crystal; space group; system; method; mean distance to the nearest neighbour [Å]; distance between the film's outermost nuclei [Å]; shortest distance between two atoms [Å]
ZrVP(100) surface; Pnma, orthorhombic; d_slab = 13.1 Å; GGA-PBEsol; 2.486; 12.80; 2.379
Y2Ni2SiTe; R3m; (11-20) surface, 6.4 Å film; DFT-LDA; 2.465; 4.765; 2.336